Calculated properties

Q: What does r²SCAN give for MgTeO4 in Cmmm?
A: The net magnetic moment μ is 0.0 μB/atom.

Task: estimate the VASP (PBE, rigid bands) result for the H/H-terminated Si4 slab at a strain of −2.5% and an areal electron density of 22×10¹² cm⁻².
Answer: band gap change due to the Stark effect -27 meV, gate voltage Vg 2.72 V and capacitance-equivalent SiO₂ thickness 1.74 nm

Q: What does PBEsol Born-Oppenheimer dynamics give for the Cd recoil in GaP under +1.5% strain?
A: The Ed is 6.58 eV.

Task: estimate the DFT code (r2SCAN) result for InP grown at 750 °C (anion share 1) with Mg at a doping level of 10^16.3 cm⁻³ (remark: in holes, at the solubility limit).
Answer: log₁₀ of the upper limit on doping in cm⁻³ 17.28